A neutral vacancy on the antimony sublattice (site 1 of 2) in SnGeSb2Te5 in Cm, monoclinic (36-atom host supercell, chemical potentials taken from the elemental phases) was studied in DFT-LDA (remark: doubtful: it includes the strain energy of another functional's geometry), where its formation energy equals 1.32 eV. LiPd in P-6m2, hexagonal was studied in DFT (r2SCAN), where its density of states within about 0.2 eV of the Fermi level equals 0.294 states/eV per atom and its mean Fermi velocity equals 7.954 10⁵ m/s. LuScY2O6 in Cm, monoclinic was studied in r²SCAN+D3(BJ) (remark: doubtful), where its hole mass (harmonic mean over directions) equals 1.410 m_e. Within hybrid DFT (HSE06), Ta substituting for W in a sheet of WTe2 (14.3% Ta) (remark: doubtful: the moment doesn't fit the electron count, so bands are partly filled on this k-mesh) is found to have a calculated widest gap near the Fermi level of 1.306 eV, a calculated gap between filled and empty levels of 0.000 eV, a net spin moment of the cell of 0.500 μB and a largest spin moment on one atom of 0.062 μB. Within PBE+D3, a Na3As-type Li3P(11-20) slab (10.6 Å thin film) (remark: doubtful: it includes the strain energy of another functional's geometry) is found to have a surface energy of 1.03 J/m2. A neutral vacancy on the tin sublattice (next to 4 Ge) in Sn2SiGe7 in Cm, monoclinic (periodic cell with 30 atoms) was studied in DFT-LDA, where its density of states within about 0.4 eV of the Fermi level equals 0.232 states/eV per atom. Within WC, a substitutional fluorine impurity at the oxygen site (4-fold site) in M'-type YTaO4 (substitution level 1/16) (remark: doubtful: it includes the strain energy of another functional's geometry) is found to have a substitution energy of 1.62 eV. Within HSE03, a substitutional indium impurity at the molybdenum site in 2H-MoS2 in P6_3/mmc, hexagonal (+1% biaxial strain in the (0001) plane, 1/8 doping) (remark: doubtful: the moment doesn't fit the electron count, so bands are partly filled on this k-mesh) is found to have a calculated widest gap near the Fermi level of 0.303 eV, a calculated gap between filled and empty levels of 0.000 eV, a net spin moment of the cell of 1.5 μB and a largest spin moment on one atom of 0.214 μB.